Simulation summary

Formula; Theory; Remark; Result
interface between Ir(111) and ReB₂(11−20); r2SCAN+rVV10; -; "work of separation 5.40 J/m²; work of adhesion (at most twice the metal's surface energy) 5.40 J/m²; spacing 1.80 Å"
Ti₃Ga on amorphous Al₂O₃; r²SCAN; a learned potential made the glass; "work function of the parted electrode 3.593 eV; unrelaxed work of separation 2.743 J/m²"
cubic TiC(100)/rock-salt SrPo(100) junction; r2SCAN+rVV10; this method failed a lab check: work of separation; work of separation 0.59 J/m²
Nb₃In/Si(111) interface; r2SCAN with HSE06 band edges; this method failed its lab check; "electron barrier 0.39 eV; hole barrier 0.73 eV"
FeRu on amorphous Al₂O₃; r²SCAN; a learned potential made the glass; "work function of the parted electrode 4.516 eV; unrelaxed work of separation 1.454 J/m²"
tetragonal Ta₂Ni(211)/fluorite-type PtIn₂(110) junction; r2SCAN+rVV10; -; "work of separation 3.11 J/m²; shortest distance across 2.57 Å; contact potential 0.08 eV"
CoSi/InAlAs₂(001) interface; r2SCAN with HSE06 band edges; "this method failed a lab check: a barrier's change between two contacts on one III–V crystal; this method failed a lab check: a barrier's change between two nitrides or other such compounds on Si or Ge"; "electron barrier 0.68 eV; hole barrier 0.68 eV"
P63/mmc Co(0001) on P3121 Se(10-10); r2SCAN+rVV10 with HSE06 band edges; this method failed a lab check: a barrier's change between two metals on one substrate; "electron barrier 1.03 eV; hole barrier 0.54 eV"